Computed values

| Crystal | Space group | System | Method | Result |
|---|---|---|---|---|
| NiCoO2 | R-3m | temperature: 300, grain: 20 | r2SCAN+U | four-phonon contribution to the total scattering rate of heat-carrying phonons at 300 K (BTE, r2SCAN+U) 7.0 %; phonon mean free path at 50% cumulative lattice thermal conductivity at 300 K (BTE, r2SCAN+U) 53.5 nm |
| BaMg2Zn4 | I4/mmm | - | r2SCAN | ωp,mid/ωp,max (principal values) 0.86; solar absorptance of a flat surface 30 %; visible light transmittance of a film 10 nm thick 16 %; localized surface plasmon resonance quality factor −ε1/ε2 at 350 nm 1.55; reflectivity R(λ = 350 nm) 74 %; variation of reflectance R with polarisation at 350 nm 4 points |